HfO₂, O primary knock-on atom (PKA), monoclinic baddeleyite, a < b < c, β = 99°, 3-fold coordinated by Hf, 192-atom cell at 0 K, recoil about 3° off [1̄00] and 59° from the nearest bond direction, path passing 1.0 Å from the Hf atom 3.4 Å ahead by r2SCAN molecular dynamics -> peak kinetic energy of the most energetic secondary recoil for a primary recoil of 35.7 eV 5.0 eV
InGaAs2, recoiling In atom, CuAu-ordered zinc blende structure, bonded to 4 As, 144-atom cell at 0 K, kicked about 3° off [-1-1-1], 67° from pointing at a bonded neighbour, on a line that passes 2.1 Å from the As atom 4.3 Å ahead by r2SCAN molecular dynamics -> peak kinetic energy of the most energetic secondary recoil for a primary recoil of 6.91 eV 2.4 eV, peak kinetic energy of the most energetic secondary recoil for a primary recoil of 8.29 eV 0.2 eV, peak kinetic energy of the most energetic secondary recoil for a primary recoil of 9.95 eV 0.4 eV
GaN [P6₃mc], N primary knock-on atom (PKA), hexagonal wurtzite lattice, struck atom bound to 4 gallium atoms, cell of 192 atoms at 0 K, knocked towards one of them at roughly 3° to the bond line, 3° from heading straight for a bonded atom and 71° from the hexagonal axis, initial line of flight missing the gallium atom 1.9 Å ahead by 0.1 Å by r2SCAN molecular dynamics -> peak kinetic energy of the most energetic secondary recoil for a primary recoil of 29.7 eV 12.7 eV
Si₂N₂O, N primary knock-on atom (PKA), Si2N2O-type structure (a > b > c), 3 Si neighbours, 200 atoms, 0 K, knock-on launched ≈3° from [010], 26° off the nearest bonded-neighbour direction, 0.6 Å impact parameter with the N atom 2.8 Å ahead by r2SCAN molecular dynamics -> peak kinetic energy of the most energetic secondary recoil for a primary recoil of 11.9 eV 3.5 eV, peak kinetic energy of the most energetic secondary recoil for a primary recoil of 14.3 eV 4.2 eV, peak kinetic energy of the most energetic secondary recoil for a primary recoil of 17.2 eV 5.1 eV, peak kinetic energy of the most energetic secondary recoil for a primary recoil of 20.6 eV 6.1 eV, peak kinetic energy of the most energetic secondary recoil for a primary recoil of 24.8 eV 7.4 eV, peak kinetic energy of the most energetic secondary recoil for a primary recoil of 27.1 eV 8.0 eV